Crystal, Space group, System, Functional, Remark, Calculated bandgap energy [eV], experiment
VCrRuGa, "F-43m, no. 216", -, rev-vdW-DF2, doubtful, 0.00, -
Ba4YO5, "I4, no. 79", -, DFT (PBEsol), -, 0.00, -
Rh5Sn, C2/m, "(010) surface, 7.8 Å film", MVS, -, 0.00, -
La6GeTe3S2, "C2/m, no. 12", -, HISS, -, 0.00, -
Co3Ni2Si5, P4/mmm, -, HSE06 hybrid DFT, -, 0.00, -
RuRh2Co2Al5, Cm, "(010) surface, 4.1 Å film", HSE06 hybrid DFT, -, 0.00, -
(001)-oriented AgGaOS surface, "P21/c, no. 14", 14.6 Å thin film, HSE06 hybrid DFT, -, 2.50, -
IrSbAs, -, "(001)-oriented film, ≈9-Å-thick layer with the outermost As substituted by P, indices in the ordered crystal's lattice basis", HSE06 hybrid DFT, -, 0.00, -
ZrPtNi2Pd2, "Imm2, no. 44", -, HISS, -, 0.00, -
CdAl4As4Se, Cm, -, TM, -, 1.55, -
Cu2CdI4, Fmm2, -, DFT (PBEsol), -, 1.26, -
Ba2AlGa3Se8, "Pm, no. 6", -, HSE06 hybrid DFT, -, 3.07, -
Hf2ZrSn2S10, "Cm, no. 8", -, r2SCAN+D3(BJ), -, 0.79, -
SrCa2Cu9, C2/m, -, r2SCAN+D3(BJ), -, 0.00, -
Sr2Ir4CuSb3, "P-4m2, no. 115", -, DFT (PBEsol), -, 0.00, -
Hf5TiRh4, P4/mmm, -, DFT (PBEsol), -, 0.00, -
Ti2TeSe6, "C2/m, no. 12", "freestanding sheet, 1-layer", HSE06+D3(BJ), -, 0.79, -
B19 VPt, -, -, r2SCAN+SOC, -, 0.00, -
(100)-oriented Mn5ZnGa2 surface, "I4/mmm, no. 139", 7.5 Å thin film, r2SCAN meta-GGA, -, 0.00, -
Sc2ZrZn, "P4/mmm, no. 123", -, DFT (PBEsol), -, 0.00, -
Cs2Cd2SPo2, C2/m, "(010) surface, 4.7 Å film", HISS, -, 2.77, -
(110)-oriented MgPtAgGa surface, "F-43m, no. 216", 8.9 Å thin film, HISS, -, 0.00, -
Zr3NbCu2, "P4/mmm, no. 123", -, DFT (PBEsol), -, 0.00, -
(100)-oriented Rb4IrO4 surface, "I4/m, no. 87", 8.2 Å thin film, HSE06 hybrid DFT, not the ground state, 1.14, -
(010)-oriented Cs2AgCl7 surface, "I4/mmm, no. 139", 3.8 Å thin film, HISS, -, 2.11, -
CsRb3Ba4As2Sb2, I4mm, -, GW (G0W0@HSE06), -, 1.52, -
Cs2ZnSi, "Cmcm, no. 63", -, HSE12s, -, 0.94, -
CuHgO2, C2/m, "(010) surface, 6.0 Å film", DFT (PBEsol), -, 0.48, -
(010)-oriented Cs2Li3At5 surface, "C2/m, no. 12", 4.8 Å thin film, HSE06 hybrid DFT, -, 4.35, -
Po3Bi2, "R-3m, no. 166", "freestanding sheet, 1-layer", DFT-LDA, -, 0.41, -
hafnium indium carbide (Hf2InC), "R3m, no. 160", "(11-20) slab, 6.6 Å thin film", r2SCAN meta-GGA, -, 0.00, "bulk Hf2InC (211 MAX phase, P63/mmc): band gap 0 eV (a metal, no gap)"
VGeO4, I41md, "(110) surface, 4.4 Å film", mBEEF, -, 0.60, -